Calculated properties

Task: estimate the r²SCAN+rVV10 result for a short-circuited Mo(110)/wurtzite Al$_{0.67}$Sc$_{0.33}$N(0001)/Mo(110) capacitor (8 cation planes thick, ordered alloy with zigzag chains of the rarer cation, bcc Mo strained to fit the film, single domain, with Ga in place of all the outermost cations at its top interface, polarized away from the top interface, at the interface that the polarization points away from) (remark: not checked against measurements; an interface reacted).
Answer: distance from the film's outermost cations to the electrode's first plane 2.48 Å, buckling of the electrode's first plane 0.49 Å, Bader charge of the nearer half of the electrode 5.96 e/nm², mean Bader charge of the film's outermost N -1.52 e and greatest height of the film's N beyond its outermost cations 2.64 Å

Q: What does rev-vdW-DF2 give for the band of the O-H stretch of hydrogen-bonded OH bonded to two Hf (the higher in wavenumber of 2 such; one mode per cell) at the reacting site after the step O-H* + MoOCl4 → O-MoOCl3* + HCl on hydroxylated monoclinic HfO2(-111), with 2.3 terminal OH and 2.3 bridging OH per nm² (1.3 nm² cell) (remark: not checked against measurements; other bonds also changed, which the equation doesn't show; the product may have lower forms)?
A: The infrared intensity (per cell, field normal to the surface) is 62 km/mol.

Task: estimate the r²SCAN+rVV10 result for the reaction HBr(g) → Br(surface) + 1/2 H2(g) on Rh(111) surface carrying 5.4 adsorbed bromine atoms per nm², with no termination before adsorption (surface area of 0.75 nm² per cell) (remark: this method missed its lab check; r2SCAN+rVV10's magnetism here may be an artefact).
Answer: mean reaction energy (from zero up to this coverage) -1.85 eV

Q: What does HSE06 (partly with r²SCAN force constants) + T-matrix and Boltzmann transport give for Au on the Zn site in wurtzite zinc oxide (q = +1, Au relaxed off-site, no electron–phonon scattering, defect density 1e20 cm⁻³) (remark: the same calculation in r2SCAN missed its lab check on dopants that give free carriers; the defect's scattering is probably a little low; the longest shear waves are probably too slow)?
A: The mean phonon-defect scattering rate from the force-constant change alone (0.5 THz) is 0.025 ns⁻¹ and the mean phonon-defect scattering rate from the force-constant change alone (1 THz) is 0.35 ns⁻¹.

Q: What does transition-state theory on HSE06//r²SCAN+rVV10 with r²SCAN+rVV10's prefactor give for a single Pd atom adsorbed on monolayer 1T-SnS$_2$ (remark: the same calculation in r2SCAN+rVV10 missed its lab check on barriers)?
A: The rate per path of hopping in the easiest direction (25 °C) is 0.0044 s⁻¹, the rate per path of hopping in the easiest direction (100 °C) is 5.1 s⁻¹, the rate per path of hopping in the easiest direction (250 °C) is 16000 s⁻¹ and the rate per path of hopping in the easiest direction (400 °C) is 1.4e+06 s⁻¹.

Task: estimate the GGA-PBEsol result for bcc Mo bicrystal containing interstitial F at an asymmetric Σ75 boundary, (3 -4 0)∥(2 -11 10), misoriented by 52.2° (position 92 in the MLIP stability order of 129 sites (most stable = 1), coverage of 0.67 solute atoms per nm²) (remark: not checked against measurements).
Answer: segregation energy from its most stable site in bulk Mo (negative if bound) -0.75 eV

Q: What does r²SCAN give for a Ga atom (bonded to 5 O; 3.86 Å from the defect) at an O vacancy (charge +2; the missing O was bonded to 3 Ga; nearest metals Ga at 1.6 Å, Ga at 2.3 Å, Ga at 3.0 Å, Ga at 3.2 Å and Ga at 3.3 Å) in In-Ga-Zn oxide (amorphous, 1:4:1 metal atomic ratio) (remark: not checked against measurements; a learned potential made the glass; includes a lasting rearrangement of the glass; without the cell's charged background, about 0.2 eV higher per unit of positive charge; with the core hole its sign may differ)?
A: The initial-state Ga 1s binding-energy shift (relative to its element's mean in the defect-free film) is -0.10 eV and the initial-state Ga 1s binding-energy shift (relative to the same atom without the defect) is -0.05 eV.

Task: estimate the HSE06 on r²SCAN geometries result for an O atom (bonded to 2 In and 2 Zn; to 2 In and 1 Zn without the defect; 3.05 Å from the defect) at an O vacancy holding one H (charge -1; as H on metal; the missing O was bonded to 3 In and 1 Zn; nearest metals In at 1.9 Å, In at 2.1 Å, In at 2.6 Å, Zn at 2.7 Å and In at 2.9 Å) in amorphous InZnO_x (In/Zn = 2/1) (remark: such values missed their lab check; a learned potential made the glass; it may ionize in a larger cell; metals trap two of the electrons, and in HSE06 such forms are almost never as stable as charge +1).
Answer: quadrupole coupling C_Q of ¹⁷O 4.06 MHz

Task: estimate the harmonic transition-state theory on rev-vdW-DF2 result for the reaction SiH3Cl* → SiH2Cl* + H* on Si-terminated TaSi2(10-12) precovered with 7.9 CH3O per nm² (1.53 nm² cell) (remark: this method missed its lab check on clean surfaces' barriers; the layer has a lower arrangement that the search missed; the saddle has no imaginary mode on a rigid slab; the surface itself rearranges; the search may have missed a lower arrangement of the layer; may include a further rebuilding of the surface; any barrier to entering the layer is left out; the saddle is mainly another motion than the bond's breaking).
Answer: log10 of the reaction probability per collision from the gas (300 °C, if the layer doesn't block it) -4.3

Q: What does PBEsol (partly with r²SCAN force constants) + T-matrix and Boltzmann transport give for the O vacancy in monoclinic zirconia (4-fold coordinated O site, charge state 0, isotropic average) (remark: the same calculation in r2SCAN missed its lab check; the host's anharmonic force constants fit less well than usual; a lower structure may have been missed; this charge state may not be the stable one)?
A: The lattice thermal conductivity at 300 K (1e17 defects/cm³) is 10.7 W/(m K), the lattice thermal conductivity at 300 K (1e18 defects/cm³) is 10.7 W/(m K), the lattice thermal conductivity at 300 K (1e19 defects/cm³) is 10.7 W/(m K), the lattice thermal conductivity at 300 K (1e20 defects/cm³) is 10.3 W/(m K) and the lattice thermal conductivity at 300 K (1e21 defects/cm³) is 7.89 W/(m K).

Q: What does r²SCAN give for the Mg–B complex (Mg$_{\mathrm{Ga}}$–B$_{\mathrm{Ga}}$) in wurtzite gallium nitride [#186] (charge 0, C1 symmetry, local vibrational mode: the 8th highest of 9, in a phonon gap) (remark: its lab check passed, but had no case like this)?
A: The isotope shift of the harmonic wavenumber (¹⁰B in place of ¹¹B at the defect's B) is 4.6 cm-1 and the isotope shift of the harmonic wavenumber (¹⁵N in place of ¹⁴N at an N 1.55 Å from the defect's B) is -4.5 cm-1.

Task: estimate the DD-r²SCAN result for F on the O site in bixbyite yttrium oxide (N↑ − N↓ equivalent to 1 μB at q = 0 and 0 μB at q = -1, higher-lying local minimum at q = -1) (remark: a lower electronic state was found; such values missed their lab check).
Answer: relaxation energy (charge 0, from the geometry of charge -1) 0.95 eV, Huang Rhys factor (charge 0, from the geometry of charge -1) 23, effective phonon energy (charge 0, along the 0/-1 configuration coordinate) 35 meV, relaxation energy (charge -1, from the geometry of charge 0) 0.81 eV, Huang Rhys factor (charge -1, from the geometry of charge 0) 20 and effective phonon energy (charge -1, along the 0/-1 configuration coordinate) 33 meV

Task: estimate the CCSD(T)//ωB97X-D3(BJ) result for the gas-phase dissociative ionization e⁻ + GeCl3(SMe) → GeCl3⁺ + SMe + 2 e⁻ (remark: not checked against measurements).
Answer: thermochemical threshold energy at 0 K 11.57 eV

Q: What does r²SCAN give for aluminum on the indium site near the interface of a-Al$_2$O$_3$ on a-In$_3$GaZn$_2$O$_8$ (a-In$_3$GaZn$_2$O$_8$ side, 2.3 Å from interface 1, site with 5 O nearest neighbors) (remark: one site in one model; the glass itself may hold the carrier; involves a charge at which the stack's own anions bond to each other; the same calculation in HSE06 missed its lab check)?
A: The transition level above valence band of amorphous In3GaZn2O8 (+2/0) is 0.07 eV.

Task: estimate the DD-PBE0 result for interstitial O$_2$ in a-InGaZnO$_4$ (cooling rate 270 K/ps) (remark: a learned potential made the glass; not checked against measurements; it may sooner change its charge at most sites; a lower hop is often missed; one hop doesn't show how mobile it is).
Answer: standard deviation over sites beside voids of the lowest single-hop barrier (charge 0, O2 moves to another place) 1.54 eV

Task: estimate the RPBE ΔSCF on r²SCAN+rVV10 geometries result for a C atom (bonded to 3 H and O; one of 3 alike) of intact adsorbed SiPh(OMe)3 on bare Cu(111) (coverage 0.67 per nm²) (remark: its lab check passed, but had no case like this).
Answer: core-level C 1s binding energy (from the Fermi level, calibrated to one measured line) 286.59 eV